With GGA-PBEsol, we obtain for CoNi2Pd (space group P3m1, No. 156) (in the unit cell of CoNi2Cu) a DOS within ~0.2 eV of E_F of 1.275 states/eV per atom, an average Fermi velocity of 2.781 10⁵ m/s, a spin polarization P close to the Fermi level of -72.57 %, a highest spin moment of any atom of 1.721 μ_B, a direction-averaged ω_p of 6.556 eV and an ω_p (basal plane) of 6.949 eV.